First-principles data

[r2SCAN+rVV10] NiPdO4 [No. 14]: formation energy = -0.7 eV/atom